DFT results

With r2SCAN+rVV10, we obtain for layered hexagonal (held flat) ZnS with Cd on 16.7% of the cation sites (stress-free, one quasi-random Zn40Cd8S48 cell) (remark: not checked against measurements) a total energy relative to the wurtzite structure of 318.7 meV per formula unit.

Calculations on H2O2 adsorbed on the (111) surface of iridium precovered with 1.9 hfac per nm² (1.61 nm² cell, hfac: hexafluoroacetylacetonate) with optB88-vdW//rev-vdW-DF2 (remark: the same calculation in rev-vdW-DF2 missed its lab check on clean surfaces; an adsorbed state may be short-lived; the clean surface's cell may differ in width) yield an adsorption energy relative to that on the clean surface (positive = destabilized) of -0.26 eV.